Calculated properties

an unsupported 5-cation-layer (111) slab cleaved from ferroelectric o-Hf₀.₅Zr₀.₅O₂ (Pca21) (polar axis c, Hf and Zr in alternate planes, at +3% biaxial strain, with 1 × (OH⁻ added on the positive face and H⁺ added on the negative face) per 48 Å² cell) was studied in one-shot HSE06 on r2SCAN+rVV10 orbitals and geometries (remark: this method missed its lab check; sensitive to the arrangement of H; the k-mesh can miss a band edge), where its bulk-referenced ionization potential of the positively polarized surface equals 7.83 eV and its bulk-referenced ionization potential of the negatively polarized surface equals 6.90 eV.